Computed values

formula; symmetry; case; functional; remark; result
Au2Sr3; R-3; sheared by +1.12% between the [0001] and [11-20] axes; PBEsol; -; "density of states within about 0.4 eV of the Fermi level 0.633 states/eV per atom; energy relative to the unstrained cell 0.182 meV/atom; shear stress 0.165 GPa"
Hf3Ti2Zr2Si5; C2; at a pressure of 4.5 GPa; PW91; -; density of states within about 0.4 eV of the Fermi level 0.691 states/eV per atom
Pb5Ge7; P3; -; PBE; -; density of states within about 0.4 eV of the Fermi level 0.292 states/eV per atom
W2TeO9; P4/mmm; +2% equibiaxial strain in (001); rev-vdW-DF2; -; density of states within about 0.4 eV of the Fermi level 0.161 states/eV per atom
rhombohedral Bi; R-3m; -; PBEsol; doubtful; density of states within about 0.4 eV of the Fermi level 0.192 states/eV per atom
Ni3CoSi8; Pmmm; at a pressure of 10 GPa; r2SCAN; doubtful; density of states within about 0.4 eV of the Fermi level 0.126 states/eV per atom
TiHfN2; C2; +1.2% equibiaxial strain in (001); r2SCAN; -; density of states within about 0.4 eV of the Fermi level 0.385 states/eV per atom
RuCo3Si8; Cmmm; -; PBE; -; density of states within about 0.4 eV of the Fermi level 0.402 states/eV per atom
NbW3S8; P-6m2; +2.4% biaxial strain in the (0001) plane, other dimensions held; GFN1-xTB (tight binding); doubtful: the average over energy may be far from the value at the Fermi level itself, and can even change the other way; density of states within about 0.4 eV of the Fermi level 0.262 states/eV per atom
Pb8NaK3; P3m1; -; PBE; -; density of states within about 0.4 eV of the Fermi level 0.428 states/eV per atom
cobalt ferrite; Fd-3m; +1.5% equibiaxial strain in (001); PBE; -; "density of states within about 0.4 eV of the Fermi level 0.718 states/eV per atom; spin polarisation near the Fermi level -93.66 %; largest spin moment on one atom 2.197 μB"
NiCo3Si8; Cmmm; at a pressure of 10 GPa; PBE; -; density of states within about 0.4 eV of the Fermi level 0.241 states/eV per atom